Simulation summary

[r2SCAN+rVV10] amorphous Si81Al12Y7 oxynitride with 66% N (remark: a learned potential made the glass; this method failed its lab check; its conductivities tend to be low): k_AF (T = 600 K) = 1.45 W/(m·K)
[r2SCAN+rVV10] glassy hafnium aluminum silicon zirconium oxynitride (Hf0.44Al0.29Si0.17Zr0.1O1.372N0.322) (remark: a learned potential made the glass): vibrational specific heat (harmonic, T = 500 K) = 0.453 J/(g K), vibrational specific heat (harmonic, T = 600 K) = 0.474 J/(g K)
[r2SCAN] glassy Hf0.56Ta0.44Ox (remark: a learned potential made the glass): static relative permittivity = 17.756
[r2SCAN] melt-quenched amorphous Fe0.81B0.12Ni0.07 (remark: a learned potential made the glass): vibrational specific heat (harmonic, T = 100 K) = 0.237 J/(g K), vibrational specific heat (harmonic, T = 150 K) = 0.332 J/(g K), vibrational specific heat (harmonic, T = 200 K) = 0.385 J/(g K), vibrational specific heat (harmonic, T = 250 K) = 0.417 J/(g K), vibrational specific heat (harmonic, T = 300 K) = 0.437 J/(g K), vibrational specific heat (harmonic, T = 400 K) = 0.459 J/(g K)